Simulation summary

At the LDA level, BrNZr (R3̄m) (remark: without LO-TO splitting) shows a highest optical phonon frequency at Γ of 616 cm-1.